Calculated properties

According to r2SCAN+rVV10, a film of monoclinic tantalum pentoxide (110) on tetragonal digallium pentatelluride (100) has an interfacial work of separation of 0.36 J m-2, a shortest film–substrate distance of 3.00 Å and an interfacial dipole energy of 1.03 eV.
At the r2SCAN+rVV10 level, the osmium(0001)–calcium oxide (001) (rock salt type) interface (remark: this method failed a lab check: a work of adhesion's change between two substrates) shows an interfacial work of separation of 1.02 J m-2, a work of adhesion (limited to the metal's work of cohesion) of 1.02 J m-2 and a contact angle θ of 136 degrees.
At the r2SCAN+rVV10 level, a film of tetragonal strontium disulfide (001) on tetragonal strontium orthotitanate (001) shows an interfacial work of separation of 0.37 J m-2, a shortest film–substrate distance of 3.15 Å and an interfacial dipole energy of 0.34 eV.
According to r2SCAN+rVV10, a film of monoclinic strontium pyroborate (100) on scheelite-type CaZnF$_{4}$(101) has an interfacial work of separation of 1.40 J m-2, a shortest film–substrate distance of 2.32 Å and an interfacial dipole energy of -0.21 eV.